First-principles data

Within DFT (PBEsol), RuNbHfN3 (P312, #149) is found to have a mean density of states in a window of roughly ±0.4 eV centred on EF of 0.544 states/eV per atom. Within r2SCAN+SOC, CaSr3N4H2 (P1, #1) is found to have a mean density of states in a window of roughly ±0.4 eV centred on EF of 0.368 states/eV per atom. Within HSE06 hybrid DFT, Zn3Au2CuPd6 (Cmmm, #65) (P = 20 GPa) is found to have a mean density of states in a window of roughly ±0.4 eV centred on EF of 0.183 states/eV per atom. Within rev-vdW-DF2, SrCaRh4Sn4 (Cmmm) is found to have a mean density of states in a window of roughly ±0.4 eV centred on EF of 0.467 states/eV per atom, a highest zone-center phonon frequency of the computed cell of 216.9 1/cm and a mixing energy relative to SrRh2Sn2 and CaRh2Sn2 in the I4/mmm structure of 1.596 meV per atom. C2H3HgClN (P21/m, #11) was studied in HSE06+D3(BJ), where its mean density of states in a window of roughly ±0.4 eV centred on EF equals 0.074 states/eV per atom. Within vdW-DF3-opt2, Hf2TaN3 (C2/m) is found to have a mean density of states in a window of roughly ±0.4 eV centred on EF of 0.332 states/eV per atom. Within HISS, Al2Ga4Sb5As (C222, #21) is found to have a mean density of states in a window of roughly ±0.4 eV centred on EF of 0.294 states/eV per atom. Within rVV10, Pt2SnS2TeSe3 (Cm, #8) is found to have a mean density of states in a window of roughly ±0.4 eV centred on EF of 0.234 states/eV per atom, an arithmetic mean of the Voigt and Reuss shear moduli of 25.89 GPa, a Hill-averaged Young's modulus of 65.15 GPa, a highest zone-center phonon frequency of the computed cell of 271.1 1/cm, a mixing energy relative to SnPt2S2Se4 and SnPt2S2Te4 in the C2/m structure of -6.030 meV per atom and a νH of 0.258. MnP-type SnPd was studied in rMS-RPBEl, where its mean density of states in a window of roughly ±0.4 eV centred on EF equals 0.258 states/eV per atom. Within r2SCAN meta-GGA, Ta2Sb3As (P1, #1) is found to have a mean density of states in a window of roughly ±0.4 eV centred on EF of 0.159 states/eV per atom and a mixing energy relative to TaAs2 and TaSb2 in the C2/m structure of 12.61 meV per atom. Within rev-vdW-DF2, Ti2Ta4CN5 (P3m1) is found to have a mean density of states in a window of roughly ±0.4 eV centred on EF of 0.446 states/eV per atom, a spin polarisation of the electronic states near the Fermi level of 5.10 % and a largest on-site spin moment of 0.486 Bohr magnetons. Within AM05, ZnLiPd6Pt4 (I4/mmm, #139) is found to have a mean density of states in a window of roughly ±0.4 eV centred on EF of 1.159 states/eV per atom. Within DFT (PBEsol), Zr6Ta3Ir2Rh (Cmmm) (+0.75% biaxial strain in the (100) plane) is found to have a mean density of states in a window of roughly ±0.4 eV centred on EF of 0.898 states/eV per atom, a strain energy Es of 1.549 meV per atom and a mean in-plane stress (negative in compression) of 1.745 GPa. Within TM, Ga2In (C2/m, #12) is found to have a mean density of states in a window of roughly ±0.4 eV centred on EF of 0.418 states/eV per atom. ZnPtSrSi2 (F222, #22) was studied in r2SCAN meta-GGA, where its mean density of states in a window of roughly ±0.4 eV centred on EF equals 0.329 states/eV per atom and its highest zone-center phonon frequency of the computed cell equals 352.9 1/cm. TiMo3S2Se6 (P3m1) (-4.5% biaxial strain in the (0001) plane) was studied in rVV10, where its mean density of states in a window of roughly ±0.4 eV centred on EF equals 0.271 states/eV per atom, its strain energy Es equals 53.81 meV per atom and its mean in-plane stress (negative in compression) equals -9.496 GPa. Within DFT (PBEsol), Fe2MnCrZr2 (C2/m, #12) is found to have a mean density of states in a window of roughly ±0.4 eV centred on EF of 1.113 states/eV per atom, a spin polarisation of the electronic states near the Fermi level of -9.17 %, an arithmetic mean of the Voigt and Reuss shear moduli of 57.96 GPa, a Hill-averaged Young's modulus of 156.9 GPa, a highest zone-center phonon frequency of the computed cell of 328.9 1/cm and a largest on-site spin moment of 1.298 Bohr magnetons. La6As2PSb3 (C2/m, #12) was studied in OFR2, where its mean density of states in a window of roughly ±0.4 eV centred on EF equals 0.179 states/eV per atom. Within DFT (PBEsol), Y2Ag4Ga3Si (Amm2) is found to have a mean density of states in a window of roughly ±0.4 eV centred on EF of 0.405 states/eV per atom, a highest zone-center phonon frequency of the computed cell of 376.0 1/cm and a mixing energy relative to YAg2Si2 and YAg2Ga2 in the I4/mmm structure of -6.670 meV per atom. Within rSCAN, Al2Ag3La (P6/mmm, #191) is found to have a mean density of states in a window of roughly ±0.4 eV centred on EF of 0.523 states/eV per atom. Within TM, Ta3AlC2 (P63/mmc) (at 8 GPa) is found to have a mean density of states in a window of roughly ±0.4 eV centred on EF of 0.165 states/eV per atom. Zr4Te4SSe3 (Cm, #8) was studied in TM, where its mean density of states in a window of roughly ±0.4 eV centred on EF equals 0.225 states/eV per atom. Ni2CoPt6Zn3 (C2/m, #12) (lattice parameters set to Mg3Pt6CoNi2 values) was studied in DFT-LDA, where its mean density of states in a window of roughly ±0.4 eV centred on EF equals 0.911 states/eV per atom, its spin polarisation of the electronic states near the Fermi level equals -32.07 % and its largest on-site spin moment equals 1.800 Bohr magnetons. Within r2SCAN+SOC, VMo3Hf2C6 (P3m1, #156) is found to have a mean density of states in a window of roughly ±0.4 eV centred on EF of 0.427 states/eV per atom. SnPdAg2Mg2 (Cm, #8) was studied in BEEF-vdW, where its mean density of states in a window of roughly ±0.4 eV centred on EF equals 0.244 states/eV per atom. Within DFT (PBEsol), InCd2Co6Sc3 (C2/m, #12) is found to have a mean density of states in a window of roughly ±0.4 eV centred on EF of 1.062 states/eV per atom, a spin polarisation of the electronic states near the Fermi level of -28.19 %, an arithmetic mean of the Voigt and Reuss shear moduli of 61.40 GPa, a Hill-averaged Young's modulus of 161.0 GPa, a highest zone-center phonon frequency of the computed cell of 267.3 1/cm and a largest on-site spin moment of 0.256 Bohr magnetons. CuZn2Au3Ni6 (C2/m, #12) was studied in LDA+SOC, where its mean density of states in a window of roughly ±0.4 eV centred on EF equals 1.179 states/eV per atom, its largest on-site spin moment equals 0.219 Bohr magnetons and its maximum magnitude of the site-projected orbital moment equals 0.011 Bohr magnetons. Within AM05, Ru3NbTaLa (I4/mmm, #139) is found to have a mean density of states in a window of roughly ±0.4 eV centred on EF of 0.642 states/eV per atom. Within N12, Cu3Ni3Ru3Nb2Ta (P-1, #2) is found to have a mean density of states in a window of roughly ±0.4 eV centred on EF of 0.395 states/eV per atom. Si6C4SnGe (Cm, #8) was studied in DFT-LDA, where its mean density of states in a window of roughly ±0.4 eV centred on EF equals 0.136 states/eV per atom and its mixing energy relative to Si3C2Sn and Si3C2Ge in the P3m1 structure equals 2.420 meV per atom. Ir3Ru (Pm-3m, #221) was studied in BLYP, where its mean density of states in a window of roughly ±0.4 eV centred on EF equals 1.080 states/eV per atom. NbTi5C2N4 (Amm2, #38) was studied in r2SCAN+SOC, where its mean density of states in a window of roughly ±0.4 eV centred on EF equals 0.425 states/eV per atom.